First-principles data

| compound | space group | system | method | remark | shortest N nearest-neighbour distance [Å] | largest N–ligand distance in the first coordination shell [Å] |
|---|---|---|---|---|---|---|
| C₁₄H₁₈Ag₂Cl₄N₂ | C2/m, #12 | - | HSE06+D3 | - | 1.345 | 1.347 |
| Ca2Fe2N3 | C2/m | - | r2SCAN | - | 1.793 | 1.941 |
| Y₅HfN₆ | C2/m, #12 | - | r2SCAN | - | 2.298 | 2.526 |
| C₁₄H₁₄Cl₂N₂O₄Pt | C2/c, #15 | - | HSE06+D3 | - | 1.341 | 1.342 |
| Rb₂LaReN₄ | I-4, #82 | pressure: 0.5 GPa | HSE06 | doubtful: two programs disagree under PBEsol | 1.816 | 1.816 |
| C₁₈H₈N₄Te₂ | C2/m, #12 | - | r²SCAN+D3(BJ) | - | 1.303 | 1.364 |
| Hf₃Zr₂CrN₆ | P2/m, #10 | - | PBEsol | - | 2.141 | 2.312 |
| C₁₀H₁₆N₄O₄ | P2₁/c, #14 | - | r²SCAN+D3(BJ) | - | 1.032 | 1.154 |
| Li2HfZr3N6 | Cm | - | HSE06 | - | 2.097 | 2.427 |
| Ca2N2S | C2/c | - | r2SCAN | - | 1.241 | 1.241 |
| C₂H₉N₄O₄P | Cc, #9 | - | HSE06+D3 | - | 1.012 | 1.034 |
| Si₂H₇NS | Cc, #9 | - | r²SCAN+rVV10 | - | 1.027 | 1.049 |
| Ti7C2N5 | C2/m | - | r2SCAN | - | 2.111 | 2.159 |